First-principles data

1. CuNb$_2$S$_6$ (C2/m, no. 12): r²SCAN+rVV10 mean net atomic charge of Cu from Bader analysis 0.57 e, mean net atomic charge of Nb from Bader analysis 1.93 e, mean net atomic charge of S from Bader analysis -0.74 e
2. BaSr$_2$PtO$_6$ (P2$_1$/c, no. 14): r²SCAN mean net atomic charge of Ba from Bader analysis 1.55 e, mean net atomic charge of Sr from Bader analysis 1.62 e, mean net atomic charge of Pt from Bader analysis 1.98 e, mean net atomic charge of O from Bader analysis -1.13 e
3. SrMn(SO4)2 (R-3): r²SCAN+U mean net atomic charge of Sr from Bader analysis 1.73 e, mean net atomic charge of Mn from Bader analysis 1.65 e, mean net atomic charge of S from Bader analysis 4.07 e, mean net atomic charge of O from Bader analysis -1.44 e
4. Ta$_4$GeSiC$_2$ (P$\bar{6}$m2, no. 187): r²SCAN mean net atomic charge of Ta from Bader analysis 1.48 e, mean net atomic charge of Ge from Bader analysis -0.99 e, mean net atomic charge of Si from Bader analysis -0.98 e, mean net atomic charge of C from Bader analysis -1.99 e
5. K$_2$CaCoF$_6$ (P2/m, no. 10): r²SCAN+U mean net atomic charge of K from Bader analysis 0.90 e, mean net atomic charge of Ca from Bader analysis 1.65 e, mean net atomic charge of Co from Bader analysis 1.54 e, mean net atomic charge of F from Bader analysis -0.83 e
6. Hf$_4$Co (I4/m, no. 87): r²SCAN mean net atomic charge of Hf from Bader analysis 0.39 e, mean net atomic charge of Co from Bader analysis -1.55 e
7. Zr$_2$Mo (Cmcm, no. 63): r²SCAN mean net atomic charge of Zr from Bader analysis 0.72 e, mean net atomic charge of Mo from Bader analysis -1.45 e
8. Cs$_3$Tl$_3$SrI$_8$ (R$\bar{3}$m, no. 166): r²SCAN+rVV10 mean net atomic charge of Cs from Bader analysis 0.81 e, mean net atomic charge of Tl from Bader analysis 0.61 e, mean net atomic charge of Sr from Bader analysis 1.55 e, mean net atomic charge of I from Bader analysis -0.73 e
9. Zr$_4$IrZn$_3$ (Pmmm, no. 47): r²SCAN mean net atomic charge of Zr from Bader analysis 1.30 e, mean net atomic charge of Ir from Bader analysis -2.21 e, mean net atomic charge of Zn from Bader analysis -1.00 e
10. V$_3$Ni$_6$Al (P2$_1$/m, no. 11): r²SCAN mean net atomic charge of V from Bader analysis 0.88 e, mean net atomic charge of Ni from Bader analysis -0.75 e, mean net atomic charge of Al from Bader analysis 1.89 e
11. LaRh$_2$Ga$_2$ (I4/mmm, no. 139): r²SCAN mean net atomic charge of La from Bader analysis 1.59 e, mean net atomic charge of Rh from Bader analysis -0.84 e, mean net atomic charge of Ga from Bader analysis 0.04 e
12. CaCu4P3 (P4/mmm): r²SCAN mean net atomic charge of Ca from Bader analysis 1.40 e, mean net atomic charge of Cu from Bader analysis 0.26 e, mean net atomic charge of P from Bader analysis -0.81 e
13. Y$_8$PtIn$_3$ (P6$_3$mc, no. 186): r²SCAN mean net atomic charge of Y from Bader analysis 1.36 e, mean net atomic charge of Pt from Bader analysis -3.46 e, mean net atomic charge of In from Bader analysis -2.48 e
14. Ag$_{10}$In$_3$ (P6$_3$/m, no. 176): r²SCAN mean net atomic charge of Ag from Bader analysis -0.13 e, mean net atomic charge of In from Bader analysis 0.43 e
15. MgCrTiS$_4$ (Imma, no. 74): r²SCAN mean net atomic charge of Mg from Bader analysis 1.67 e, mean net atomic charge of Cr from Bader analysis 1.43 e, mean net atomic charge of Ti from Bader analysis 1.76 e, mean net atomic charge of S from Bader analysis -1.21 e
16. C8H6CaO5 (P21/c): r²SCAN+rVV10 mean net atomic charge of Ca from Bader analysis 1.67 e, mean net atomic charge of H from Bader analysis 0.26 e, mean net atomic charge of C from Bader analysis 0.41 e, mean net atomic charge of O from Bader analysis -1.30 e
17. C$_9$H$_{11}$CuNO$_3$ (P$\bar{1}$, no. 2): r²SCAN+rVV10 mean net atomic charge of N from Bader analysis -1.33 e, mean net atomic charge of H from Bader analysis 0.06 e, mean net atomic charge of Cu from Bader analysis 1.16 e, mean net atomic charge of C from Bader analysis 0.35 e, mean net atomic charge of O from Bader analysis -1.22 e
18. Pb2CrO4(TeO3) (P21/c): r²SCAN mean net atomic charge of Pb from Bader analysis 1.49 e, mean net atomic charge of Cr from Bader analysis 2.16 e, mean net atomic charge of Te from Bader analysis 2.39 e, mean net atomic charge of O from Bader analysis -1.08 e
19. Hf$_4$GaAsN$_2$ (P$\bar{6}$m2, no. 187): r²SCAN mean net atomic charge of Hf from Bader analysis 1.67 e, mean net atomic charge of Ga from Bader analysis -1.17 e, mean net atomic charge of As from Bader analysis -1.51 e, mean net atomic charge of N from Bader analysis -2.01 e
20. K$_4$Ce$_3$PuSe$_8$ (R$\bar{3}$m, no. 166): r²SCAN+rVV10 mean net atomic charge of K from Bader analysis 0.80 e, mean net atomic charge of Ce from Bader analysis 1.81 e, mean net atomic charge of Pu from Bader analysis 1.76 e, mean net atomic charge of Se from Bader analysis -1.30 e
21. YCu2AgP2 (P-3m1): r²SCAN mean net atomic charge of Y from Bader analysis 1.80 e, mean net atomic charge of Cu from Bader analysis 0.11 e, mean net atomic charge of Ag from Bader analysis 0.23 e, mean net atomic charge of P from Bader analysis -1.13 e
22. V$_3$As$_2$ (P4/m, no. 83): r²SCAN mean net atomic charge of V from Bader analysis 0.92 e, mean net atomic charge of As from Bader analysis -1.37 e
23. LaNi$_2$Al$_9$ (I4$_1$/amd, no. 141): r²SCAN mean net atomic charge of La from Bader analysis 1.31 e, mean net atomic charge of Ni from Bader analysis -2.72 e, mean net atomic charge of Al from Bader analysis 0.46 e
24. CsRe$_3$O$_6$F$_{10}$ (P$\bar{1}$, no. 2): r²SCAN mean net atomic charge of Cs from Bader analysis 0.97 e, mean net atomic charge of Re from Bader analysis 3.22 e, mean net atomic charge of O from Bader analysis -0.70 e, mean net atomic charge of F from Bader analysis -0.64 e
25. La$_2$Bi$_2$Ti$_3$O$_{12}$ (Fmm2, no. 42): r²SCAN mean net atomic charge of La from Bader analysis 2.17 e, mean net atomic charge of Bi from Bader analysis 1.98 e, mean net atomic charge of Ti from Bader analysis 2.32 e, mean net atomic charge of O from Bader analysis -1.27 e
26. wurtzite manganese(II) oxide: r²SCAN+U mean net atomic charge of Mn from Bader analysis 1.44 e, mean net atomic charge of O from Bader analysis -1.44 e
27. SrCu$_2$Se$_2$ (I4/mmm, no. 139): r²SCAN mean net atomic charge of Sr from Bader analysis 1.50 e, mean net atomic charge of Cu from Bader analysis 0.36 e, mean net atomic charge of Se from Bader analysis -1.10 e
28. Ag3GeF7 (Cm): r²SCAN mean net atomic charge of Ag from Bader analysis 0.80 e, mean net atomic charge of Ge from Bader analysis 2.78 e, mean net atomic charge of F from Bader analysis -0.74 e
29. FrCl$_3$ (Pnma, no. 62): r²SCAN+rVV10 mean net atomic charge of Fr from Bader analysis 0.89 e, mean net atomic charge of Cl from Bader analysis -0.30 e
30. LaYGe$_2$ (Pmc2$_1$, no. 26): r²SCAN mean net atomic charge of La from Bader analysis 1.25 e, mean net atomic charge of Y from Bader analysis 1.51 e, mean net atomic charge of Ge from Bader analysis -1.38 e
31. Sc$_5$Pd$_6$Al (Immm, no. 71): r²SCAN mean net atomic charge of Sc from Bader analysis 1.61 e, mean net atomic charge of Pd from Bader analysis -1.54 e, mean net atomic charge of Al from Bader analysis 1.19 e
32. PdAgZn$_4$ (F$\bar{4}$3m, no. 216): r²SCAN mean net atomic charge of Pd from Bader analysis -0.42 e, mean net atomic charge of Ag from Bader analysis -0.05 e, mean net atomic charge of Zn from Bader analysis 0.12 e